r2SCAN ΔSCF on r2SCAN+rVV10 geometries predicts that a surface Ti atom (bonded to 5 O and H; 0.9 Å below the adsorbate-free surface's top heavy atom) beside intact adsorbed trisilylamine on clean anatase TiO₂(101) surface (coverage 0.86 per nm²) (remark: its lab check passed, but had no case like this; at best metastable, as a reacted form is lower; less sure for a transition metal in a compound) has an initial-state part of the Ti 2p3/2 shift (relative to the substrate's own line) of -0.33 eV.